Calculated properties

crystal & space group & functional & result \\
\hline
cubic Laves phase TiCo2 & - & GGA-PBEsol & average DOS within approximately ±0.2 eV of the Fermi level 1.371 states/eV per atom; VRH shear modulus G 119.5 GPa; E_Hill 305.5 GPa; elastic stiffness c11 357.6 GPa; elastic stiffness c12 166.3 GPa; elastic stiffness c44 138.6 GPa \\
La1 Po1 & #225 & HSE & calculated energy band gap 0.0 eV \\